monoclinic gold gallium sulfide (AuGaS2) (Cc) was studied in PET-OMAD-S (machine-learned potential), where its formation energy equals -0.42 eV/atom.
Within PBEsol, cubic barium ruthenium aluminum oxide (Ba2RuAlO6) (Fm-3m) (remark: not the ground state) is found to have a formation energy of -2.36 eV/atom.
tetragonal ordered Ti2CoAl2.5Ga0.5 (I4/mmm) was studied in HSE06, where its formation energy equals -0.48 eV/atom.
Within HSE06, tetragonal ordered ZnGe0.5Si0.5As2 (I-4) is found to have a formation energy of -0.26 eV/atom.
tetragonal Ti-Ni-Ag compound Ti4NiAg (P4/mmm) was studied in PBEsol, where its formation energy equals -0.20 eV/atom.
Within HSE06, MgAg5 (F-43m) is found to have a formation energy of 0.03 eV/atom.
monoclinic ordered MgSe0.25Te0.75 (Pm) was studied in PBEsol, where its formation energy equals -0.91 eV/atom.
Within r2SCAN, MoNi2Ga (P4/mmm) is found to have a formation energy of -0.17 eV/atom.
Within HSE06, tetragonal InSbTe2 (P4/mmm) (remark: doubtful) is found to have a formation energy of -0.18 eV/atom.
In2Al3As4Bi (R3m) was studied in optB88-vdW (remark: doubtful: it includes the strain energy of another functional's geometry), where its formation energy equals -0.28 eV/atom.
rhombohedral Sr-Pd-Pt-Ag compound SrPd3PtAg (R3m) was studied in r2SCAN, where its formation energy equals -0.40 eV/atom.
D022 TiAl3 (I4/mmm) was studied in PBEsol, where its formation energy equals -0.41 eV/atom. In the lab, it shows a formation enthalpy of -146.44 kJ/mol, or -0.37944 eV/atom (298 K).